Simulation summary

crystal  symmetry  system  functional  remark  depth of the highest filled level below the vacuum level (of the face with Ni) [eV]
AlN  P6_3mc, #186  decohesion at a (10-10) layer of interstitial nickel atoms, WZ structure, 1 Ni per 4 primitive 2D cells (1.62 per nm²), cell charge q = 0, cut where the layer spacing is 1.79 Å, Al and N outermost on each face, Ni on the cleaved face after relaxation  r²SCAN  may depend on the slab's thickness; may be a surface state  4.12